Computed values

Crystal, Space group, Functional, Remark, Energy of formation [eV/atom]
Ni2AuTe6, P-31m, PBEsol, -, -0.19
FeCo2Al4, I4/mmm, vdW-DF, doubtful: it includes the strain energy of another functional's geometry, -0.39
YHfGe, I4/mmm, PET-MAD-S 1.6 (machine-learned potential), -, -0.75
CsMg2Cd2As3, Pmmm, HSE06, -, -0.57
Ca2Sn2SeS3, I4/mmm, WC, doubtful: it includes the strain energy of another functional's geometry, -1.40
Ta12FeOs3, I4/mmm, PBEsol, -, -0.21
Hf2RuPdBi2, I-42d, PET-MAD-S 1.6 (machine-learned potential), -, -0.50
MnCu5Sb, P4/mmm, OFR2, doubtful: it includes the strain energy of another functional's geometry, 0.13